Simulation summary

PtCo₂CaO₆ (space group C2/m, monoclinic)
functional: DFT-r2SCAN
formation energy per atom: -1.55 eV atom⁻¹

antimony tribromide (SbBr₃) (space group R3̄, rhombohedral)
functional: HSE06+D3
formation energy per atom: -0.61 eV atom⁻¹
observed: SbBr3 (phase not stated): formation enthalpy = -0.672 eV/atom (298 K)

TbRb₃F₆ (space group R3, rhombohedral)
functional: DFT-r2SCAN
formation energy per atom: -3.55 eV atom⁻¹

Cd₁₆K₃ (space group P4/nnc, tetragonal)
functional: DFT-r2SCAN
formation energy per atom: -0.12 eV atom⁻¹

Cr₆InTl₃Rb₂O₂₄ (space group Cm, monoclinic)
functional: r2SCAN+rVV10
formation energy per atom: -1.73 eV atom⁻¹

ordered MnSe₀.₇₅S₀.₂₅ (space group Pm3̄m, cubic)
functional: r2SCAN+rVV10
formation energy per atom: -0.93 eV atom⁻¹

NbSeBr (space group C2/m, monoclinic)
functional: r2SCAN+D4
formation energy per atom: -0.95 eV atom⁻¹

TaIrBa₂O₆ (space group Fm3̄m, cubic)
functional: r2SCAN+rVV10
formation energy per atom: -2.75 eV atom⁻¹

LiGaSe2 (space group Pna21)
functional: DFT-r2SCAN
formation energy per atom: -1.06 eV atom⁻¹

BiScSe2 (space group R-3m)
functional: r2SCAN+rVV10
formation energy per atom: -1.23 eV atom⁻¹

Au₃LiO₂ (space group Ibam, orthorhombic)
functional: DFT-HSE06
formation energy per atom: -0.37 eV atom⁻¹

trifluorosilanol (Si(OH)F₃) (space group C222₁, orthorhombic)
functional: DFT-r2SCAN
formation energy per atom: -2.71 eV atom⁻¹